Simulation summary

[HSE06] Tl2HSBr (P21/m), +1% uniaxial strain along [100]: calculated Eg (direct) = 2.522 eV
[GGA-PBEsol] HgAgCuI₄ (I4̄): orientationally averaged effective hole mass (harmonic average) = 0.422 mₑ, G_VRH = 7.84 GPa, E_VRH = 20.30 GPa, maximum zone-centre vibrational frequency of the computational cell = 153.3 cm-1, mixing energy relative to Ag₂HgI₄ and Cu₂HgI₄ in the I4̄2m structure = -1.413 meV/atom, polycrystalline Poisson's ratio ν (Hill average) = 0.295
[HSE06] LiPd2In (Fm-3m): calculated band gap = 0.00 eV
[PET-OMat-S (machine-learned potential)] CoAg₅ (P4/mmm): heat of formation = 0.17 eV/atom
[GGA-PBEsol] Sr6PbO8 (Fm-3m): me* = 0.39 mₑ
[SevenNet-0 (machine-learned potential)] Co₆VMnSi₄ (C2/m) (remark: doubtful: it relaxed to a cell whose proportions differ from the given one's by over 8%): G_VRH = 83.00 GPa, E_VRH = 224.1 GPa, polycrystalline Poisson's ratio ν (Hill average) = 0.350, polycrystalline longitudinal sound velocity = 7.050 km/s, aggregate shear-wave velocity VS = 3.389 km/s, θD from elastic constants = 510.9 K
[vdW-DF-cx] HfSn2Se6 (C2/m), on the lattice of TiSn2Se6: electronic DOS in a window of about ±0.2 eV centered on the Fermi energy = 0.173 states/eV per atom
[r²SCAN] Cd₄SbAsI₂ (I4̄): calculated band gap = 1.08 eV
[PET-OMAD-S (machine-learned potential)] Al₂CaSe₄ (Cccm): volume per atom = 24.4 Å3/atom
[r²SCAN] Bi₂Sc₆SbS₃ (C2/m): mass density = 5.769 g/cm^3, average nearest-neighbor distance = 2.718 Å, lattice parameter a = 6.748 Å, b-axis length = 11.69 Å, lattice constant c = 6.983 Å, conventional unit cell angle β = 108.8 degrees
[GGA-PBEsol] InVSe2 (P-6m2): stiffness matrix element C13 = 17.28 GPa, stiffness matrix element C33 = 113.8 GPa, stiffness matrix element C44 = 11.78 GPa, polycrystalline Poisson's ratio ν (Hill average) = 0.296, polycrystalline longitudinal sound velocity = 3.795 km/s, aggregate shear-wave velocity VS = 2.042 km/s
[GGA-PBEsol] VZnAgSO₃ (P1) (remark: doubtful): lattice constant c = 5.600 Å
[GFN1-xTB (tight binding)] silicon carbide (Imm2), under 5 GPa: softest optical mode frequency at q = 0 (negative if unstable) = 249.0 cm-1
[GGA-PBEsol] Cd₅S₂Se₂Te (R3m): G_VRH = 15.11 GPa, E_VRH = 41.31 GPa, stiffness matrix element C11 = 73.32 GPa, stiffness matrix element C12 = 44.44 GPa, stiffness matrix element C13 = 37.02 GPa, stiffness matrix element C33 = 83.11 GPa
[Stillinger-Weber (force field)] Zn₂Hg₂CdSe₅ (R3m), (0001) biaxial strain, ε = +2.4%: elastic strain energy = 10.08 meV/atom, half-trace of the in-plane stress tensor (compression negative) = 2.573 GPa
[HSE06] HfKO₃ (C2/m): calculated Eg (direct) = 5.730 eV
[r²SCAN] AuSbAs (P3m1) (remark: doubtful): Fermi velocity averaged over the Fermi surface = 10.21 10⁵ m/s
[PBEsol+DMFT] PtTiGe (P6̄m2): maximum PM-phase persistent d-shell moment = 0.167 μB, highest instantaneous on-site magnetic moment of the d electrons = 1.632 μB, m*/m_band = 1.161
[MACE-MPA-0 (machine-learned potential)] AlIr₂VY (I4̄m2): stiffness matrix element C44 = 42.80 GPa, polycrystalline Poisson's ratio ν (Hill average) = 0.370
[GGA-PBEsol] Au3Si (I4/mcm): volume per atom = 16.6 Å3/atom
[BEEF-vdW] Pt₂Mo₅Nb (P4̄m2): heat of formation = -0.14 eV/atom
[r²SCAN] Cs2SeF2BrCl3 (Fmm2): maximum zone-centre vibrational frequency of the computational cell = 449.2 cm-1
[HSE06] W₄Ti (R3̄m): stiffness matrix element C33 = 391.2 GPa, stiffness matrix element C44 = 132.1 GPa, polycrystalline Poisson's ratio ν (Hill average) = 0.327, polycrystalline longitudinal sound velocity = 5.074 km/s, aggregate shear-wave velocity VS = 2.575 km/s, θD from elastic constants = 342.9 K
[HSE06] Al₆Zn₂Ru (P6̄2m): calculated band gap = 0.00 eV